Formula & Symmetry & Functional & Mean electron mass [m_e] \\
\hline
TaRb$_2$Cl$_4$F$_2$ & C2/m, no. 12 & r²SCAN+rVV10 & 13.00 \\